Simulation summary

| Compound | Theory | Remark | Thermodynamic energy threshold E_thr at 0 K [eV] |
|---|---|---|---|
| gas-phase dissociative electron attachment e⁻ + BEtCl2 → BCl2 + C2H5⁻ | r2SCAN-D4//ωB97X-D3(BJ) | not checked against measurements | 4.44 |
| electron-attachment-induced OH loss from gas-phase RuF2(OH) giving RuF2⁻ | B2GP-PLYP-D3(BJ)//ωB97X-D3(BJ) | not checked against measurements | 0.40 |